Computed values

With r²SCAN+rVV10, we obtain for an isolated Ru adatom on one Au layer pseudomorphic with W(110) (remark: the added element's arrangement is assumed) an energy change on exchange with a surface atom of -2.635 eV. Calculations on Ru(chd)(CO)3 adsorbed on Ru(0001) precovered with 5.0 O per nm² (1.59 nm² cell, chd: 1,3-cyclohexadiene) with rev-vdW-DF2 (remark: this method missed its lab check on clean surfaces) yield an adsorption energy (negative values indicate binding) of -3.00 eV and a change in adsorption energy relative to the clean surface (positive = weaker binding) of 0.74 eV. Calculations on an In atom (bonded to 5 O; 2.69 Å from the defect) at interstitial H (charge +1; as a hydroxyl; nearest metals Ga at 2.4 Å, In at 2.7 Å, In at 2.7 Å, Ga at 3.0 Å and Zn at 3.3 Å) in amorphous phase of In-Ga-Zn-O with 1:3:2 cation stoichiometry with r2SCAN (remark: not checked against measurements; a learned potential made the glass; without the cell's charged background, about 0.2 eV higher per unit of positive charge; with the core hole its sign may differ) yield an initial-state In 1s binding energy relative to the average for indium in the defect-free film of -0.10 eV and an initial-state In 1s core-level binding energy shift relative to the same atom in the defect-free structure of 0.34 eV. Calculations on tricarbonyl(trimethylenemethane)ruthenium adsorbed on a full inhibitor layer of acetylacetone (enol) (bound by Hacac + OH* → C5H7O2* + H2O; 3.0 per nm²), less one molecule per cell, on hydroxylated monoclinic ZrO2(-111), with 4.5 bridging OH per nm² (1.33 nm² cell) with r²SCAN+rVV10 (remark: the reference layer relaxed to a lower form) yield a shortest H(molecule)–H(inhibitor) distance of 2.16 angstrom, a precursor Ru height above the top non-hydrogen atom of the undisturbed layer of 1.5 angstrom and a total Bader charge of the adsorbed molecule of -0.03 e. Calculations on an O atom (bonded to 4 In; 3.38 Å from the defect) at an O vacancy (charge 0; the missing O was bonded to 2 In, 1 Ga and 1 Zn; nearest metals Ga at 1.4 Å, Zn at 1.6 Å, In at 2.5 Å, In at 2.9 Å and Ga at 3.1 Å) in InGaZnO4 (amorphous, low density, 5.53 g/cm³) with LAK on r²SCAN geometries (remark: such values missed their lab check; a learned potential made the glass) yield a NQCC C_Q for ¹⁷O of 2.47 MHz. With PBEsol on r²SCAN+rVV10 geometries, we obtain for a (100) superlattice of rutile TiO2 and SiO2 (2 and 1 cation planes in turn, stress-free, space group Pnnm, the ideal rutile cell's axes) (remark: not checked against measurements) a ⟨Z*_aa⟩ of Ti of 4.78 e, a bb component of the Born effective charge tensor averaged over Ti sites of 4.73 e, a mean Ti Born charge Z* parallel to the c axis of 7.58 e, a ⟨Z*_aa⟩ of Si of 5.40 e, a bb component of the Born effective charge tensor averaged over Si sites of 5.24 e and a mean Si Born charge Z* parallel to the c axis of 4.20 e. With r2SCAN, we obtain for vacancy-mediated migration of Pt in tetragonal MoSi2 [I4/mmm, no. 139] (substitutional on the Si site, paired with V_Si) a Bader charge on Pt at the saddle point of -1.33 e, a Pt magnetic moment at the saddle point of 0.0 Bohr magnetons, a transition-state relaxation volume of 5.6 Å³, a closest Pt-Si contact in the saddle-point configuration of 2.41 angstrom and a closest Pt-Mo contact in the saddle-point configuration of 2.66 angstrom. Calculations on an O atom (bonded to 3 Hf at 2.01 to 2.27 Å; 1.7 Å from the defect's centre; 3.5 Å into the amorphous HfO2 from the electrode's outer plane) at an O vacancy (2.0 Å into the amorphous HfO2 from the electrode's outer plane) in a stack of TiN(001)/a-HfO2/TiN(001) MIM structure with r²SCAN ΔSCF (remark: atoms' shifts narrowly missed their lab check; one small model of the interface; the stack has a lower, rebuilt form; the oxide's binding energies are probably too high) yield an O 1s BE (vs. E_F, calibrated to one measured line) of 531.38 eV. With r2SCAN, we obtain for a C–N defect pair (C_{Si}–N_{C}) in 4H-SiC [P63mc, no. 186] (4H polytype, +1 charge state, Si site with 4 C neighbors at 1.88–1.89 Å and C site with 4 Si neighbors at 1.88–1.90 Å) a Bader charge of one C atom 1.3 Å from the defect center of 0.03 e, a 3-atom average of the C net atomic charge (Bader) at 2.1 Å from the defect center of -1.81 e, a 3-atom average of the Si net atomic charge (Bader) at 2.4 Å from the defect center of 2.82 e, a 3-atom average of the Si net atomic charge (Bader) at 3.1 Å from the defect center of 2.70 e, a 2-atom average of the C net atomic charge (Bader) at 3.8 Å from the defect center of -2.74 e and a 3-atom average of the Si net atomic charge (Bader) at 3.8 Å from the defect center of 2.71 e. With r²SCAN+rVV10, we obtain for planar-constrained hexagonal h-AlN with 50% of the cations replaced by Sc (in-plane cell vectors of the wurtzite phase's (0001) plane scaled by -2% biaxial strain, one special quasi-random Al24Sc24N48 cell) an effective number of nearest neighbors of Al of 3.5, a d_mean(Al), bond length of 1.861 angstrom, an effective number of nearest neighbors of Sc of 4.3, a d_mean(Sc), bond length of 2.052 angstrom, an effective number of nearest neighbors of N of 3.7 and a d_mean(N), bond length of 1.941 angstrom. With RPBE on rescaled r²SCAN geometries, we obtain for C trapped at a vacancy in Ti [P63/mmc] (C next to 6 Ti, including the vacancy's formation, C taken from CH4 with release of H2) (remark: not checked against measurements; a site further from the vacancy may bind it more) a heat of solution without zero-point correction of 1.82 eV and a heat of solution with the ZPE correction calculated in r2SCAN of 1.28 eV. With optB88-vdW//rev-vdW-DF2, we obtain for OH adlayer on Si-terminated MnP-type RhSi(011) (b < a < c) (supercell area of 1.58 nm²) (remark: not checked against measurements; the surface itself rearranges) a ΔE_f per adsorbate at 11.4 nm^-2 vs. H2O(g) and H2(g), mean of -0.79 eV. With optB88-vdW//rev-vdW-DF2, we obtain for CH3CCH adsorbed on the Mo (111) facet (remark: the same calculation in rev-vdW-DF2 missed its lab check) an adsorption energy (negative values indicate binding) of -2.95 eV and a formation energy relative to CH4(g) and H2(g) of 1.82 eV. With ωB97M-V//r²SCAN+rVV10, we obtain for MoOCl4/m-WO3(001) (clean surface) (molecularly adsorbed at 0.92 per nm²) (remark: not checked against measurements) an E_ads (negative for stable adsorption) of -1.19 eV. Calculations on the V_Ta–F complex in hexagonal TaN [P-62m, no. 189] (lowest in energy of the symmetry-distinct Ta sites, F coordination: 3 Ta + 6 N) with r²SCAN+rVV10 on rescaled r²SCAN geometries (remark: not checked against measurements) yield a ZPE-uncorrected E_bind(F_i–vacancy) with attraction taken as positive of 1.91 eV and an energy released when the vacancy captures an interstitial F atom (positive if exothermic, with r²SCAN zero-point correction) of 1.92 eV. Calculations on an O atom (bonded to 1 In and 3 Zn; 3.35 Å from the defect) at an O vacancy holding two H (charge 0; as two H on metals; the missing O was bonded to 1 In, 1 Ga and 2 Zn; nearest metals In at 1.9 Å, Zn at 2.4 Å, Zn at 2.4 Å, Ga at 2.7 Å and Zn at 3.4 Å) in amorphous phase of In-Ga-Zn-O with 1:1:2 cation stoichiometry with r2SCAN (remark: not checked against measurements; a learned potential made the glass; includes a lasting rearrangement of the glass; with the core hole its sign may differ) yield an initial-state O 1s binding energy relative to the average for oxygen in the defect-free film of 0.21 eV and an initial-state O 1s core-level binding energy shift relative to the same atom in the defect-free structure of 0.06 eV. Calculations on w-GaN:Gd with Gd at 33.3% of cation sites (film orientation (0001), +2% biaxial strain, single quasi-random Ga32Gd16N48 supercell, mono-domain) with PBEsol (remark: not checked against measurements) yield a second-order elastic constant C11 of 206 GPa, a second-order elastic constant C12 of 106 GPa, a second-order elastic constant C13 of 103 GPa, a second-order elastic constant C33 of 196 GPa and a second-order elastic constant C44 of 64 GPa. Calculations on In–N bond cleavage by aqueous H3PO4 in [In(OH)3–NH2]⁻ (a cluster model of InN in alkaline solution) (3 additional explicit water molecules, 1 M etchant, pathway in which the metal first binds the incoming group) with ωB97M-V/SMD//B3LYP-D4 (remark: this method missed its lab check; the metal has fewer neighbors than in many solids, so may react far more easily than its film; the metal may hold too few waters; ωB97M-V's barriers on metals are below measured ones) yield an effective activation Gibbs energy at 25 °C (maximum rise above the lowest preceding minimum, reactants included) of 49.7 kJ/mol and a per-bond log10 TST rate (rate in s⁻¹) for 1 M etchant at T = 25 °C of 4.1. With r²SCAN+rVV10, we obtain for the etch step (*Si)2(*SiH)Si(NH2) + HF(g) + H2O(g) → (*Si)2SiF(NH2) + *SiH2 + H2O(g) (HF breaking the Si-Si dimer bond, with H2O as the proton's relay) on NH2/H-terminated Si(100)-(2×1) (one of each per dimer, all NH2 on one side of the row) (cell area 1.18 nm²) (remark: this method missed its lab check on barriers) an intrinsic activation barrier (referenced to the adsorbed reactants) of 1.94 eV, a saddle-point energy relative to the separated-reactant asymptote of 0.61 eV and a transition-state energy relative to the adsorbed products of 2.59 eV. With r²SCAN+rVV10, we obtain for the reaction O(surface) + H2S(g) → S(surface) + H2O(g) on initially bare amorphous HfO2, after replacing 5.0 O per nm² by S (1.20 nm² cell) (remark: not checked against measurements; a rebuilt layer, which a real surface needn't reach; one patch of a glass that a learned potential made) a mean energy change of the reaction on going from zero to this coverage of 0.14 eV and a ΔE_r averaged over the coverage interval starting at 2.5 nm⁻² and ending at this coverage of 0.44 eV. With RPBE, we obtain for diffusion of Ta along the fcc Cu Σ5 (310)[001] symmetric tilt GB (remark: the same calculation in r2SCAN missed its lab check) an energy of the segregated solute minus that at its most stable site in bulk Cu of -0.82 eV. With LAK on r²SCAN geometries, we obtain for an In atom (neighbours O at 2.11, 2.13, 2.14, 2.15 and 2.24 Å; nearest metal Zn at 3.23 Å; 5.23 Å from the defect) at an O vacancy (charge +1; the missing O was bonded to 2 Ga and 2 Zn; nearest metals Ga at 1.9 Å, Zn at 2.4 Å, Zn at 2.4 Å, Ga at 2.7 Å and Ga at 3.5 Å) in amorphous phase of In-Ga-Zn-O with 1:3:6 cation stoichiometry (remark: not checked against measurements; a learned potential made the glass; the isotropic part lacks core polarization; this form is never the stable one in HSE06) an isotropic hyperfine parameter a for In-115 of 17.6 MHz, an A_min(¹¹⁵In) (hyperfine principal value of smallest magnitude) of 16.8 MHz, a principal hyperfine parameter A_ii of ¹¹⁵In (second largest in magnitude) of 17.0 MHz and a ¹¹⁵In hyperfine coupling tensor principal component (largest in magnitude) of 19.1 MHz. Calculations on a Ga atom (bonded to 4 O; 3.86 Å from the defect) at an O vacancy (charge +2; the missing O was bonded to 1 In and 3 Zn; nearest metals Zn at 1.9 Å, Zn at 2.1 Å, In at 2.2 Å, Zn at 2.5 Å and Zn at 3.6 Å) in amorphous In-Ga-Zn oxide (In:Ga:Zn = 1:1:4) with HSE06 on r²SCAN geometries (remark: such values missed their lab check; a learned potential made the glass) yield a ⁷¹Ga quadrupolar coupling constant C_Q of -19.6 MHz. With B2GP-PLYP-D3(BJ)//ωB97X-D3(BJ), we obtain for the gas-phase dissociative ionization e⁻ + RuOI → RuO + I⁺ + 2 e⁻ (remark: not checked against measurements; includes a large, rough spin-orbit shift; a ground state's spin is unsure) a thermochemical threshold at 0 K of 12.84 eV.